## HfZrO4 in #7, Sc–Sc defect pair (Sc(Hf)–Sc(Hf)), polar orthorhombic phase, Hf and Zr in alternate (001) planes, charge -1, spin 1/2, about C1 symmetry, nucleus: Sc with 7 O at 2.11 to 2.31 Å, part of the defect, 2.15 Å from the atom with the most spin
HSE06 results
remark: transition-metal guests' couplings missed their lab check; this charge is never the stable one
isotropic ⁴⁵Sc hyperfine coupling a: -16.1 MHz
axial ⁴⁵Sc hyperfine coupling b (A∥ = a + 2b): -0.30 MHz